Formula	Theory	Band gap with spin-orbit coupling in r2SCAN [eV]
double perovskite Ba₂ZnUO₆	r2SCAN with spin-orbit coupling	1.63